Computed values

CsCl-type PdMg (Pm$\bar{3}$m) by PBEsol -> average DOS within approximately ±0.2 eV of the Fermi level 0.450 states/eV per atom, Fermi-surface average of v$_{F}$ 7.835 10⁵ m/s, directionally averaged bare plasma frequency 7.611 eV, bulk resistivity × MFP, directional mean 8.011 10⁻¹⁶ Ω m²
MoVN$_{2}$ (Pmm2) by PBE -> average DOS within approximately ±0.2 eV of the Fermi level 0.471 states/eV per atom, Fermi-surface average of v$_{F}$ 3.905 10⁵ m/s